r²SCAN run on hexagonal SrLaNi8B2 (space group P6/mmm), sulfur interstitial defect (S_i) finished: binding energy for single-S insertion = 0.16 eV, partial atomic volume of a single added S atom = 21.2 Å^3, S-induced change in net cell magnetic moment (one atom added) = 0.00 μ_B
r2SCAN+rVV10 run on monoclinic Ge2AsTe6 (space group C2/c), sulfur interstitial defect (S_i) (remark: with one Te atom pushed out of its site, with the framework broken) finished: binding energy for single-S insertion = -0.25 eV
r2SCAN+rVV10 run on cubic Mg3CdSe4 (space group P-43m), sulfur interstitial defect (S_i) finished: binding energy for single-S insertion = -1.12 eV, partial atomic volume of a single added S atom = 18.5 Å^3, S-induced change in net cell magnetic moment (one atom added) = 0.00 μ_B
r²SCAN run on La3Ni2Cu3 (space group Cmcm), interstitial S finished: binding energy for single-S insertion = 3.00 eV, partial atomic volume of a single added S atom = 15.9 Å^3, S-induced change in net cell magnetic moment (one atom added) = 0.00 μ_B
r²SCAN run on rhombohedral Zr3Ta2C5 (space group R-3m), sulfur interstitial defect (S_i) (remark: with one C atom pushed out of its site, with the framework broken) finished: binding energy for single-S insertion = -4.12 eV
r²SCAN run on tetragonal TiPt6Ga (space group P4/mmm), sulfur interstitial defect (S_i) (remark: with the framework broken) finished: binding energy for single-S insertion = -2.74 eV
r²SCAN run on tetragonal Zr2TaC3 (space group I4/mmm), sulfur interstitial defect (S_i) (remark: with one C atom pushed out of its site, with the framework broken) finished: binding energy for single-S insertion = -2.88 eV
r²SCAN run on Co2AlSi2 (space group P-3m1), interstitial S (remark: with the framework broken) finished: binding energy for single-S insertion = -2.25 eV
r²SCAN run on hexagonal Rh7B3 (space group P6_3mc), sulfur interstitial defect (S_i) (remark: with one B atom pushed out of its site, with the framework broken) finished: binding energy for single-S insertion = -0.81 eV
r²SCAN run on MgZr2N3 (space group Pnma), interstitial S (remark: with one N atom pushed out of its site, with the framework broken) finished: binding energy for single-S insertion = -3.68 eV
r2SCAN+rVV10 run on orthorhombic Cd3Zn2TeSe4 (space group Imm2), sulfur interstitial defect (S_i) finished: binding energy for single-S insertion = -1.03 eV, partial atomic volume of a single added S atom = 15.6 Å^3, S-induced change in net cell magnetic moment (one atom added) = 0.00 μ_B
r²SCAN run on hexagonal Ni5Si3 (space group P6_3/mcm), sulfur interstitial defect (S_i) finished: binding energy for single-S insertion = -1.35 eV, partial atomic volume of a single added S atom = 14.3 Å^3, S-induced change in net cell magnetic moment (one atom added) = 0.00 μ_B